Computed values

HfP2Se7 (C2/m) by r²SCAN+rVV10 -> average volume per atom 26.2 Å³/atom
RuNbO4 (I41md) by PBEsol -> average volume per atom 11.0 Å³/atom
Ba2InF7 (barium indium fluoride) (C2/c) by r2SCAN -> average volume per atom 16.5 Å³/atom
TcNiSi2 (P21) by r2SCAN -> average volume per atom 12.3 Å³/atom